r²SCAN run on NaFeS2 [No. 92] finished: density = 2.64 g/cm^3, formation energy ΔEcp relative to the most competing phases = 12 meV per atom, cohesive energy = 3.81 eV per atom
r2SCAN+rVV10 run on Na4SiSe4 [No. 137] finished: density = 2.72 g/cm^3, cohesive energy = 3.32 eV per atom
r2SCAN+U+rVV10 run on double perovskite Ca2CrSbO6 finished: density = 5.11 g/cm^3
GGA-PBE run on ZrTi2N3I3 [Pmmn] finished: density = 4.51 g/cm^3, formation energy ΔEcp relative to the most competing phases = 42 meV per atom, cohesive energy = 5.29 eV per atom